Simulation summary

Within SevenNet-l3i5 (machine-learned potential), NbSiC2 [P3m1] is found to have a bulk elastic modulus of 192 GPa.

Within MACE-MPA-0 (machine-learned potential), the monoclinic hafnium oxide (001) surface (10.4 Å film) is found to have an E_surf of 1.19 J/m^2.

The (110) surface of zinc-blende AlAs [F-43m] (6.0 Å film) was studied in r2SCAN+D3(BJ) (remark: doubtful: it includes the strain energy of another functional's geometry), where its E_surf equals 1.05 J/m^2.

Within r2SCAN+D3(BJ), Nb2O5 [Pmmn] (remark: doubtful: it includes the strain energy of another functional's geometry) is found to have a ΔE_f of -2.87 eV/atom. In the lab, Nb2O5 (high-temperature form, P2/m) shows a formation enthalpy of -454 kcal/mol, or -2.812 eV/atom (298 K).

Within GGA-PBE, Cu-site Mn in tetragonal CuRbO [I4/mmm] (1 in 12) (remark: doubtful: it includes the strain energy of another functional's geometry) is found to have a substitution energy of -0.26 eV.

Within GGA-PBEsol, neutral Ge on the Pd site (site 1 of 2) in monoclinic NiPdGeSi [Pm] (32-atom cell) is found to have a density of states N(E) averaged over approximately E_F ± 0.4 eV of 0.332 states/eV per atom.

Ta6NiZn [Pm-3] was studied in GGA-PBEsol (remark: doubtful), where its density of states N(E) averaged over approximately E_F ± 0.4 eV equals 1.062 states/eV per atom.

Within r²SCAN, a 2D slab of monoclinic Zr2Hf2S5Se3 [Cm] (1 layer) is found to have a conduction-band effective mass of 0.40 m_0.

Within r2SCAN+D3(BJ), a neutral vacancy on the Al sublattice in AlN (aluminum nitride) (36-atom cell) (remark: doubtful) is found to have a net μ_spin per cell of 3 μ_B.

Within optB88-vdW, rhombohedral SnGeSb4Te8 [R-3m] is found to have a G_H of 20.21 GPa, a Hill Young's modulus E_H of 49.97 GPa, a C11 of 70.29 GPa and a C12 of 17.33 GPa.

A neutral vacancy on the O sublattice (next to 3 Sn) in orthorhombic Sn3SiO8 [Cmmm] (24-atom cell, from the pure elements) was studied in r²SCAN (remark: doubtful: it includes the strain energy of another functional's geometry), where its energy of formation equals 4.62 eV.

Within LDA, a 2D slab of BiSbS3 (remark: doubtful: it includes the strain energy of another functional's geometry) is found to have a ΔE_f of -0.34 eV/atom.

Within r²SCAN, Hg-site In in rhombohedral ZnHgSeTe [R3m] (1 in 7) is found to have a cell length a of 4.348 Å, a unit-cell edge length c of 21.43 Å, a mean dopant-site bond length (CN = 4) of 2.701 Å and a change in cell volume per atom of 0.967 %.

Within GGA-PBE, the tetragonal Sc2BC2 (110) surface [I4/mmm] (4.7 Å film) is found to have a density of states N(E) averaged over approximately E_F ± 0.2 eV of 0.490 states/eV per atom.

Within LDA, a sheet of NbWS2Se2 [Pm] (2 layers) is found to have a density of states N(E) averaged over approximately E_F ± 0.2 eV of 0.433 states/eV per atom.

Within PET-OMat-S (machine-learned potential), AuIn4 [C2/m] is found to have a minimum optical phonon frequency ω_min at the Γ point (imaginary modes negative) of 27.83 cm⁻¹.

A 2D slab of monoclinic Mo2S3Se [P21/m] (2 layers) was studied in HSE06@PBE, where its ionisation energy equals 5.22 eV.

Within GGA-PBEsol, tetragonal MnCuKS2 [I-4m2] is found to have a net magnetization of 1.00 μB per atom.

Within HSEsol, the cubic strontium fluoride (111) surface (10.0 Å film) is found to have an ionisation energy of 9.39 eV. Experimentally, SrF2 (Fm-3m) has an ionisation energy of 10.96 eV (printed as work function, Fermi energy plus half the gap).

Within PET-OMat-S (machine-learned potential), Ba-site Sr in cubic TiZrBa2O6 [Fm-3m] (1 in 8) is found to have a substitution energy of -0.08 eV.

Within GFN1-xTB (tight binding), S-site N (site 4 of 4) in orthorhombic Mo3NbS8 [Imm2] (3.12% N) (remark: doubtful: the average over energy may be far from the value at the Fermi level itself, and can even change the other way) is found to have a density of states N(E) averaged over approximately E_F ± 0.4 eV of 0.326 states/eV per atom.

W-site Mo (next to 6 Se) in trigonal W2Se3Te [P3m1] (1 in 8) was studied in SevenNet-l3i5 (machine-learned potential) (remark: doubtful: it includes the strain energy of another functional's geometry), where its substitution energy equals -0.37 eV.

Within r²SCAN, Mg-site Bi (site 1 of 2) in monoclinic Mg2GeSiN4 [P21] (1 in 8) is found to have a cell length a of 5.438 Å, a b-axis lattice constant of 5.165 Å, a unit-cell edge length c of 6.615 Å, a mean dopant-site bond length (CN = 4) of 2.450 Å and a change in cell volume per atom of 4.181 %.

Within GGA-PBEsol, the rhombohedral PtNi (10-10) surface [R-3m] (6.2 Å film) is found to have an E_vac − E_F of 5.30 eV.

The (100) surface of ZnCl2 [Pna21] (12.8 Å film) was studied in PBE0@PBE, where its conduction band minimum below the vacuum level equals 3.08 eV.

Within GGA-PBEsol, the trigonal Al3As2Sb (11-20) surface [P3m1] (4.1 Å film) is found to have an ionisation energy of 5.48 eV.

A neutral Si interstitial in orthorhombic BaSi2 [Pnma] (24-atom cell, Ba-rich) was studied in GGA-PBE, where its energy of formation equals 2.25 eV.

Within r²SCAN, a 2D slab of monoclinic Mo2WNbS8 [Pm] (2 layers) is found to have an E_vac − E_F of 6.02 eV.

monoclinic Al5Cu4Ag [Cm] was studied in PBEsol+D3(BJ), where its density of states N(E) averaged over approximately E_F ± 0.2 eV equals 0.218 states/eV per atom.

the rhombohedral Sn2Mg2As3 (11-20) surface [R3m] (8.1 Å film) was studied in GGA-PBE, where its E_surf equals 0.41 J/m^2.

Within GGA-PBE, As substituting for Te (6-fold site) in a sheet of Sb2Te3 (under -2% of biaxial strain in its plane, 3.7% As) is found to have an E_vac − E_F of 4.90 eV.

triclinic K5Te3 [P-1] was studied in GGA-PBE, where its theoretical widest gap in the density of states around E_F equals 0.235 eV and its theoretical HOMO-LUMO gap equals 0.235 eV.